## decomposition of surface-bound C2H4 to 2 surface-bound CH2 fragments on the Ir(100) facet
rev-vdW-DF2 results
C···C distance in the TS, breaking bond: 1.98 Å
imaginary frequency of the transition state (magnitude, rigid slab): 527 cm^-1
net QTAIM charge on the adsorbate in the transition state: -0.27 e
E_ZPE(TS) − E_ZPE(IS): -0.11 eV